r2SCAN predicts that WMoPtNi (space group Pmmm, orthorhombic) has a density of states within about 0.2 eV of the Fermi energy of 0.831 states/eV per atom, a Fermi-surface average of v_F of 3.424 10⁵ m/s, a direction-averaged Drude plasma frequency of 5.480 eV and a (ρλ)_avg over directions of 8.699 10⁻¹⁶ Ω m².